{"formula": "amorphous form of InGaZnO4", "case": "O atom (neighbours Ga at 1.86 Å (which has 4 O), Ga at 1.88 Å (4 O), In at 2.20 Å (5 O); 2.41 Å from the defect) at an O vacancy (charge +2; the missing O was bonded to 2 Ga and 1 Zn; nearest metals Ga at 1.6 Å, Zn at 1.9 Å, Zn at 2.5 Å, Ga at 2.8 Å and Zn at 3.1 Å)", "xc": "r2SCAN ΔSCF", "remark": "not checked against measurements; a learned potential made the glass; includes a lasting rearrangement of the glass; without the cell's charged background, about 0.2 eV higher per unit of positive charge", "ΔEB(O 1s) with respect to the pristine-film O average [eV]": 0.47}
{"formula": "TiN(001)/amorphous HfO2/TiN(001)", "case": "O atom (bonded to 2 Hf at 1.91 to 2.03 Å with an angle of 126°; 4.3 Å into the amorphous HfO2 from the electrode's outer plane) in a stack", "xc": "PBEsol ΔSCF on r2SCAN geometries", "remark": "atoms' shifts narrowly missed their lab check; one small model of the interface; the stack has a lower, rebuilt form; the shift's zero is unsure by a few tenths of an eV", "O 1s binding energy shift relative to the average in amorphous HfO2 at 3 to 5.5 Å from the metal [eV]": -0.64, "O 1s binding energy shift due to initial-state effects, relative to the mean over O atoms in the amorphous HfO2 lying 3 to 5.5 Å from the metal [eV]": -0.72, "final-state (relaxation) component of the O 1s chemical shift referenced to the mean peak position in amorphous HfO2 at 3 to 5.5 Å from the metal [eV]": 0.08}
{"formula": "dried amorphous SiO2, with strained, exposed Si and 1.4 free OH per nm²", "case": "O atom (bonded to H and C, and to Si of the surface) of intact adsorbed MeOH, coverage 0.69 per nm²", "xc": "PBEsol ΔSCF on r2SCAN+rVV10 geometries", "remark": "not checked against measurements; one small patch, and a learned potential made the glass; the surface is metastable, as it has a lower form", "O 1s core-level shift relative to O bonded to H and C in gas-phase methanol [eV]": 2.32}
{"formula": "amorphous In-Ga-Zn-O (In:Ga:Zn = 4:2:3)", "case": "O atom (neighbours Zn at 2.02 Å (which has 4 O), Zn at 2.04 Å (5 O), In at 2.09 Å (5 O), In at 2.25 Å (6 O); 3.93 Å from the defect) at interstitial H (charge -1; as H on metal; nearest metals In at 1.8 Å, Ga at 2.3 Å, Ga at 2.7 Å, Zn at 2.8 Å and Zn at 3.0 Å)", "xc": "HSE06 ΔSCF on r2SCAN geometries", "remark": "not checked against measurements; a learned potential made the glass; usually not the lowest form at this charge; without the cell's charged background, about 0.2 eV higher per unit of positive charge", "ΔEB(O 1s) with respect to the pristine-film O average [eV]": -0.33}
{"formula": "bilayer of a-Al2O3 on top of a-InGaZnO4", "case": "O atom (bonded to 1 Ga at 1.97 Å, 1 Zn at 2.09 Å and 2 In at 2.11 to 2.45 Å; 1.2 Å from the defect's centre; 6.8 Å into the amorphous InGaZnO4 from the interface) at an O vacancy (charge +2; 6.4 Å into the amorphous InGaZnO4 from the interface) in a stack", "xc": "PBEsol ΔSCF on HSE06 geometries", "remark": "atoms' shifts narrowly missed their lab check; one small model of the interface; includes a wider rearrangement of the stack; atoms move off their sites; the defect has rebonded away from its first site", "O 1s core-level shift relative to the same atom in the defect-free structure [eV]": 1.04, "O 1s core-level shift in the initial-state approximation, with respect to the same atom in the absence of the defect [eV]": 1.24, "O 1s chemical shift due to final-state effects, relative to the same atom in the defect-free system [eV]": -0.20}
{"formula": "amorphous In-Ga-Zn-O (In:Ga:Zn = 3:1:1)", "case": "O atom (of a hydroxyl; neighbours In at 2.07 Å (which has 5 O), In at 2.26 Å (7 O); H at 0.983 Å; 0.98 Å from the defect) at interstitial H (charge -1; as a hydroxyl; nearest metals In at 2.4 Å, In at 2.5 Å, In at 2.9 Å, Ga at 2.9 Å and Ga at 3.3 Å)", "xc": "HSE06 ΔSCF on r2SCAN geometries", "remark": "a learned potential made the glass; metals trap two of the electrons, and in HSE06 such forms are almost never as stable as charge +1; without the cell's charged background, about 0.2 eV higher per unit of positive charge", "ΔEB(O 1s) with respect to the pristine-film O average [eV]": 0.48}
{"formula": "amorphous In-Ga-Zn-O (In:Ga:Zn = 10:1:1)", "case": "O atom (neighbours Zn at 1.95 Å (which has 4 O), In at 2.13 Å (4 O), In at 2.17 Å (5 O), In at 2.29 Å (5 O); 2.46 Å from the defect) at an O vacancy holding one H (charge +1; as H on metal; the missing O was bonded to 3 In; nearest metals In at 1.8 Å, In at 2.2 Å, In at 2.3 Å, In at 3.2 Å and In at 3.6 Å)", "xc": "LAK ΔSCF on r2SCAN geometries", "remark": "not checked against measurements; a learned potential made the glass; without the cell's charged background, about 0.2 eV higher per unit of positive charge", "ΔEB(O 1s) with respect to the pristine-film O average [eV]": 0.51}
{"formula": "bilayer of a-HfO2 on top of a-Al2O3", "case": "O atom (bonded to 1 H at 0.96 Å and 2 Al at 1.89 to 1.99 Å; bonded to the added H; 2.6 Å into the amorphous Al2O3 from the interface) at interstitial H (charge +1; 1.9 Å into the amorphous Al2O3 from the interface) in a stack", "xc": "r2SCAN ΔSCF on HSE06 geometries", "remark": "atoms' shifts narrowly missed their lab check; one small model of the interface; the band offset between the layers probably has the wrong sign", "O 1s BE shift (reference: mean peak position inside the amorphous HfO2, defect absent) [eV]": 3.31}
{"formula": "hydroxylated monoclinic ZrO2(-111) surface (4.5 bridging OH/nm²)", "case": "O atom (bonded to Ru; accepting an H bond from O; one of 2 alike) of intact adsorbed RuO4, areal coverage of 0.75 per square nanometer", "xc": "HSE06 ΔSCF on r2SCAN+rVV10 geometries", "remark": "not checked against measurements; a bond of the surface opens; less sure, as electrons probably drifted into a level that the hole pulls down", "ΔBE(O 1s) vs. O bonded to Ru in RuO4(g) [eV]": -3.48}
{"formula": "bilayer of a-Al2O3 on top of a-SiO2", "case": "O atom (bonded to 3 Al at 1.72 to 1.96 Å; 3.1 Å from the defect's centre; 5.2 Å into the amorphous Al2O3 from the interface) at an O vacancy (charge -2; 4.4 Å into the amorphous Al2O3 from the interface) in a stack", "xc": "r2SCAN ΔSCF on HSE06 geometries", "remark": "atoms' shifts narrowly missed their lab check; one small model of the interface; includes a wider rearrangement of the stack", "O 1s BE shift (reference: mean peak position inside the amorphous Al2O3, defect absent) [eV]": -1.10}
{"formula": "amorphous In-Ga-Zn oxide (In:Ga:Zn = 5:1:6)", "case": "O atom (neighbours Ga at 1.86 Å (which has 4 O), Zn at 1.96 Å (4 O), In at 2.15 Å (5 O), Zn at 2.29 Å (4 O); 2.83 Å from the defect) at an O vacancy (charge +2; the missing O was bonded to 1 In, 1 Ga and 2 Zn; nearest metals In at 2.2 Å, Zn at 2.6 Å, Zn at 2.8 Å, Ga at 2.9 Å and Zn at 3.0 Å)", "xc": "LAK ΔSCF on r2SCAN geometries", "remark": "not checked against measurements; a learned potential made the glass; the structure isn't a minimum in HSE06; without the cell's charged background, about 0.2 eV higher per unit of positive charge", "ΔEB(O 1s) with respect to the pristine-film O average [eV]": 0.73}
{"formula": "amorphous In-Zn-O with In:Zn = 1:5", "case": "O atom (of a hydroxyl; neighbours Zn at 2.02 Å (which has 4 O), Zn at 2.04 Å (4 O), Zn at 2.20 Å (5 O); H at 0.972 Å; 0.97 Å from the defect) at interstitial H (charge +1; as a hydroxyl; nearest metals Zn at 2.4 Å, Zn at 2.4 Å, Zn at 2.6 Å, Zn at 2.7 Å and Zn at 2.7 Å)", "xc": "r2SCAN ΔSCF", "remark": "a learned potential made the glass; without the cell's charged background, about 0.2 eV higher per unit of positive charge", "ΔEB(O 1s) with respect to the pristine-film O average [eV]": 1.87}
{"formula": "HfSiO4-covered Si(001)", "case": "O atom (bonded to 3 Hf at 2.02 to 2.33 Å; 2.8 Å into the amorphous HfSiO4 from the interface) in a stack", "xc": "r2SCAN ΔSCF on HSE06 geometries", "remark": "atoms' shifts narrowly missed their lab check; one small model of the interface", "oxygen 1s binding energy minus its average over the interior of the amorphous HfSiO4 layer [eV]": -1.06}
{"formula": "amorphous In-Ga-Zn-O (In:Ga:Zn = 1:1:4)", "case": "O atom (of a hydroxyl; neighbours Zn at 2.02 Å (which has 4 O), In at 2.10 Å (4 O), Zn at 2.34 Å (5 O); H at 1.009 Å; 1.01 Å from the defect) at interstitial H (charge -1; as a hydroxyl; nearest metals In at 2.5 Å, Zn at 2.7 Å, Zn at 2.7 Å, Zn at 2.7 Å and Zn at 2.7 Å)", "xc": "LAK ΔSCF on r2SCAN geometries", "remark": "a learned potential made the glass; metals trap two of the electrons, and in HSE06 such forms are almost never as stable as charge +1; includes a lasting rearrangement of the glass; without the cell's charged background, about 0.2 eV higher per unit of positive charge", "ΔEB(O 1s) with respect to the pristine-film O average [eV]": 0.37}
{"formula": "amorphous In-Ga-Zn-O (In:Ga:Zn = 2:2:1)", "case": "O atom (neighbours Ga at 1.80 Å (which has 4 O), Zn at 2.06 Å (5 O), In at 2.09 Å (6 O)), pristine, quenched model 4", "xc": "HSE06 ΔSCF on r2SCAN geometries", "remark": "not checked against measurements; a learned potential made the glass", "ΔEB(O 1s) with respect to the pristine-film O average [eV]": -0.74}
{"formula": "amorphous In-Ga-O with In:Ga = 1:1", "case": "O atom (neighbours Ga at 1.82 Å (which has 4 O), Ga at 1.90 Å (4 O), In at 2.25 Å (5 O), In at 2.56 Å (7 O); 2.57 Å from the defect) at an O vacancy (charge +2; the missing O was bonded to 2 In and 1 Ga; nearest metals Ga at 2.5 Å, In at 2.5 Å, In at 2.6 Å, Ga at 2.7 Å and In at 3.4 Å)", "xc": "HSE06 ΔSCF on r2SCAN geometries", "remark": "not checked against measurements; a learned potential made the glass; without the cell's charged background, about 0.2 eV higher per unit of positive charge", "ΔEB(O 1s) with respect to the pristine-film O average [eV]": 0.97}
{"formula": "slab of GaN with SiO2-covered polar faces", "case": "O atom (bonded to 2 Si at 1.61 to 1.63 Å with an angle of 143°; 4.8 Å from the defect's centre; 3.2 Å into the amorphous SiO2 from the interface at the Ga face (0001) of GaN) at an O vacancy (charge 0; 1.2 Å into the amorphous SiO2 from the interface at the Ga face (0001) of GaN) in a stack", "xc": "PBEsol ΔSCF on HSE06 geometries", "remark": "atoms' shifts narrowly missed their lab check; one small model of the interface", "O 1s core-level shift relative to the same atom in the defect-free structure [eV]": 0.05, "O 1s core-level shift in the initial-state approximation, with respect to the same atom in the absence of the defect [eV]": 0.10, "O 1s chemical shift due to final-state effects, relative to the same atom in the defect-free system [eV]": -0.05}
{"formula": "amorphous In-Ga-Zn-O (In:Ga:Zn = 1:3:2)", "case": "O atom (neighbours Ga at 1.87 Å (which has 4 O), Zn at 2.00 Å (5 O), In at 2.12 Å (5 O)), pristine, quenched model 1", "xc": "LAK ΔSCF on r2SCAN geometries", "remark": "not checked against measurements; a learned potential made the glass", "ΔEB(O 1s) with respect to the pristine-film O average [eV]": -0.10}
{"formula": "SiO2 on (11-20) 4H-SiC", "case": "O atom (bonded to 2 Si at 1.62 to 1.63 Å with an angle of 139°; 3.2 Å from the defect's centre; 3.5 Å into the amorphous SiO2 from the interface) at interstitial C (charge -1; spin moment 1 μB; 4.5 Å into the amorphous SiO2 from the interface) in a stack", "xc": "HSE06 ΔSCF", "remark": "atoms' shifts narrowly missed their lab check; one small model of the interface; the mean of any spin-split line", "O 1s BE shift (reference: mean peak position inside the amorphous SiO2, defect absent) [eV]": -0.23}
{"formula": "TaN(001)/amorphous HfO2/TaN(001)", "case": "O atom (bonded to 3 Hf at 1.99 to 2.52 Å; 4.1 Å into the amorphous HfO2 from the electrode's outer plane) in a stack", "xc": "PBEsol ΔSCF on r2SCAN geometries", "remark": "atoms' shifts narrowly missed their lab check; one small model of the interface; the shift's zero is unsure by a few tenths of an eV", "O 1s binding energy shift relative to the average in amorphous HfO2 at 3 to 5.5 Å from the metal [eV]": -0.28, "O 1s binding energy shift due to initial-state effects, relative to the mean over O atoms in the amorphous HfO2 lying 3 to 5.5 Å from the metal [eV]": -0.30, "final-state (relaxation) component of the O 1s chemical shift referenced to the mean peak position in amorphous HfO2 at 3 to 5.5 Å from the metal [eV]": 0.02}
{"formula": "amorphous Ga-Zn-O with Ga:Zn = 5:1", "case": "O atom (neighbours Ga at 1.82 Å (which has 4 O), Ga at 1.83 Å (4 O), Zn at 2.11 Å (5 O); 2.65 Å from the defect) at an O vacancy (charge +2; the missing O was bonded to 3 Ga; nearest metals Ga at 2.3 Å, Ga at 2.3 Å, Ga at 2.6 Å, Ga at 2.8 Å and Ga at 3.5 Å)", "xc": "HSE06 ΔSCF on r2SCAN geometries", "remark": "not checked against measurements; a learned potential made the glass; without the cell's charged background, about 0.2 eV higher per unit of positive charge", "ΔEB(O 1s) with respect to the pristine-film O average [eV]": -0.24}
{"formula": "amorphous In-Ga-Zn-O (In:Ga:Zn = 2:1:1)", "case": "O atom (neighbours Ga at 1.83 Å (which has 3 O), Zn at 1.93 Å (4 O), Zn at 1.99 Å (5 O); 2.6 Å from the defect) at an O vacancy holding one H (charge -1; as H on metal; the missing O was bonded to 2 In and 1 Ga; nearest metals In at 1.9 Å, Ga at 2.1 Å, In at 2.3 Å, Zn at 2.7 Å and Zn at 3.2 Å)", "xc": "r2SCAN ΔSCF", "remark": "not checked against measurements; a learned potential made the glass; it may ionize in a larger cell; metals trap two of the electrons, and in HSE06 such forms are almost never as stable as charge +1; without the cell's charged background, about 0.2 eV higher per unit of positive charge", "ΔEB(O 1s) with respect to the pristine-film O average [eV]": -0.24}
{"formula": "amorphous In-Zn-O with In:Zn = 1:2", "case": "O atom (neighbours Zn at 1.91 Å (which has 3 O), Zn at 1.92 Å (4 O), Zn at 2.05 Å (4 O), In at 2.13 Å (6 O); 2.56 Å from the defect) at an O vacancy holding one H (charge +1; as H on metal; the missing O was bonded to 2 In and 2 Zn; nearest metals Zn at 1.9 Å, In at 2.1 Å, In at 2.3 Å, Zn at 2.9 Å and Zn at 3.5 Å)", "xc": "HSE06 ΔSCF on r2SCAN geometries", "remark": "not checked against measurements; a learned potential made the glass; without the cell's charged background, about 0.2 eV higher per unit of positive charge", "ΔEB(O 1s) with respect to the pristine-film O average [eV]": 0.33}
{"formula": "SiO2/relaxed Si0.5Ge0.5(001)", "case": "O atom (bonded to 2 Si at 1.62 to 1.68 Å with an angle of 117°; 3.1 Å from the defect's centre; 0.4 Å into the amorphous SiO2 from the interface) at a Ge dangling bond (backed by two Si and one Ge) (charge 0; spin moment 1 μB; 1.4 Å into the Si0.5Ge0.5 from the interface) in a stack", "xc": "PBEsol ΔSCF on HSE06 geometries", "remark": "atoms' shifts narrowly missed their lab check; one small model of the interface; the alloy is an ordered stand-in; the mean of any spin-split line", "O 1s BE shift (reference: mean peak position inside the amorphous SiO2, defect absent) [eV]": -1.36}